Simulation summary

compound & space group & functional & wavenumber of the lowest-lying optical phonon at the Brillouin zone centre (negative if imaginary) [1/cm] \\
\hline
Na₂CaHfTe₄ & P2/m & HSE06 & 47.33 \\